Computed values

* CdSiF6 in R-3: r2SCAN electron effective mass 0.60 m_0
* ScLuB2O6 in R-3, uniaxially strained by -0.5% along [0001]: HSE06 volume per atom 11 Å3/atom
* AuSr2 in Fm-3m: LDA second-order elastic constant C44 3.55 GPa, ν (Hill average) 0.377
* Al4Ta2Hf in I4/mmm: SevenNet-0 (machine-learned potential) ΔH_f -0.3 eV per atom
* GaIn2As2Sb in P1: PBEsol computed bandgap energy 0.0 eV
* TlLiNa2I4 in Cmmm, (010)-plane biaxial strain: +1%, cell clamped out of plane: r2SCAN ΔE vs. the undeformed cell 0.893 meV atom⁻¹, mean in-plane normal stress in the tension-positive convention 0.400 GPa
* Ag3AsSe4 in P-43m: WC ΔH_f 0.0 eV per atom
* Ga3Ti4Si5 in Cm: WC (remark: doubtful: it includes the strain energy of another functional's geometry) ΔH_f -0.5 eV per atom